Simulation summary

crystal & symmetry & system & theory & remark & result \\
\hline
NbSn$_{2}$ & I4/mmm & - & r2SCAN+SOC & doubtful: it includes the strain energy of another functional's geometry & enthalpy of formation -0.1 eV per atom \\
GeSb$_{2}$SeTe$_{3}$ & Pm & sheet, layer number N = 1 & HSE06@PBE & - & computed band gap E$_{g}$ 0.7 eV \\
Bi$_{2}$LaPd & C2/m & magnesium dopant on a bismuth site (4-fold site), 1/16 substitution & BEEF-vdW & doubtful: it includes the strain energy of another functional's geometry & energy of substitution 0.0 eV \\
AuNi$_{2}$PtSc$_{4}$ & R$\bar{3}$m & (10$\bar{1}$0)-oriented surface, 5.3 Å slab & HSE06 hybrid DFT & - & computed band gap E$_{g}$ 0.0 eV \\
TiCu2Al & Fm-3m & Ge substituting for Al, 1 in 8 & DFT (PBEsol) & - & energy of substitution 0.7 eV \\
S$_{2}$Se$_{2}$SnV & Cm & antimony dopant on a selenium site (next to 1 Sn and 2 V), 1/12 substitution & HSE06+D3(BJ) & - & net spin magnetisation per cell 9.335 μ_B; max. atomic spin moment m$_{s}$ 1.835 μ_B \\
Ag$_{3}$Al$_{4}$AuSr$_{2}$ & P$\bar{4}$m2 & - & DFT (PBEsol) & - & near-Fermi-level density of states (DOS, window half-width ≈ 0.4 eV) 0.487 states/eV per atom \\
Mo$_{4}$NbTa$_{4}$V$_{3}$W$_{4}$ & Amm2 & - & DFT (PBEsol) & - & V/N 16 Å³/atom \\
zinc-blende ZnS & F-43m & Au substituting for Zn, 3.7% Au & DD-RSH-CAM & - & net spin magnetisation per cell 1 μ_B; max. atomic spin moment m$_{s}$ 0.272 μ_B \\
TaMo6 & R-3m & (0001) surface, 6.4 Å film & DFT (PBEsol) & - & work function Φ 4.0 eV \\
C$_{4}$Hf$_{3}$W & C2/m & (0 1 0)-oriented surface, 4.8 Å slab & HSE06 hybrid DFT & - & computed band gap E$_{g}$ 0.0 eV \\
BaS$_{3}$Sr$_{2}$ & Immm & oxygen dopant on a sulfur site (site 1 of 2), 1/15 substitution & HSE06 hybrid DFT & - & energy of substitution 0.1 eV \\
In$_{4}$SSe$_{3}$ & Pm & sheet, layer number N = 1 & r2SCAN+D3(BJ) & - & enthalpy of formation -0.6 eV per atom \\
D024 Pd$_{3}$Ti & P6$_{3}$/mmc & platinum dopant on a titanium site (site 1 of 2), 1/12 substitution & r2SCAN meta-GGA & doubtful & energy of substitution 2.5 eV \\
NdRh2Ge2(100) surface & I4/mmm & 6.2 Å thick layer & DFT (PBEsol) & - & work function Φ 4.0 eV \\
Ta3Nb4Rh & P4/mmm & (110) surface, 9.2 Å film & DFT (PBEsol) & - & near-Fermi-level density of states (DOS, window half-width ≈ 0.2 eV) 1.192 states/eV per atom \\
Ge$_{2}$Te$_{3}$ & R$\bar{3}$m & (11$\bar{2}$0)-oriented surface, 4.1 Å slab & DFT (PBEsol) & - & average nearest-neighbour interatomic distance 2.666 Å; z$_{max}$ − z$_{min}$ of the slab's atomic positions 2.465 Å; closest atom–atom distance 2.650 Å \\
AuPd$_{3}$Sb$_{8}$ & R$\bar{3}$ & - & r2SCAN+SOC & doubtful: it includes the strain energy of another functional's geometry & enthalpy of formation -0.3 eV per atom \\
tetragonal GeP & - & (1 1 0)-oriented surface, 7.5 Å slab & HSE06 hybrid DFT & - & near-Fermi-level density of states (DOS, window half-width ≈ 0.2 eV) 0.311 states/eV per atom \\
CoNi7Ge4 & Pm & - & r2SCAN meta-GGA & - & lattice parameter a 5.111 Å; length of lattice vector b 3.757 Å; unit-cell parameter c 7.190 Å \\
Fr2SnI4 & - & (100) film, about 9 Å thick (on the ordered crystal's own axes), with Br for the outermost I & DFT (PBEsol) & - & computed band gap E$_{g}$ 1.4 eV \\
Pt$_{8}$Sn & I4/mmm & (1 1 0)-oriented surface, 11.8 Å slab & DFT (PBEsol) & - & near-Fermi-level density of states (DOS, window half-width ≈ 0.2 eV) 1.130 states/eV per atom \\
In$_{4}$P$_{3}$Sb & R3m & (11$\bar{2}$0)-oriented surface, 8.5 Å slab & HSE06 hybrid DFT & - & CBM depth below vacuum 3.7 eV \\
Bi2Sb3GaTe9 & Cm & - & r2SCAN+D3(BJ) & - & enthalpy of formation -0.2 eV per atom \\